Q: What does r2SCAN meta-GGA give for SrPdIn6 in P4/mmm?
A: The free-carrier plasma frequency is 5.45 eV, the √⟨v_F²⟩ is 9.89 ×10⁵ m/s, the ρλ is 17.0 ×10⁻¹⁶ Ω m², the ωp,min is 4.21 eV, the maximum plasma frequency is 5.97 eV and the ρ0λ along the best axis is 14.2 ×10⁻¹⁶ Ω m².

Q: What does r2SCAN+rVV10 shifted to the HSE06 gap give for BiTe2Br4 in P-1?
A: The refractive index at 589 nm at 38° to the c axis is 2.39, the refractive index at 589 nm in a direction 28° from the a axis is 2.29 and the refractive index at 589 nm in a direction 45° from the b axis is 2.65.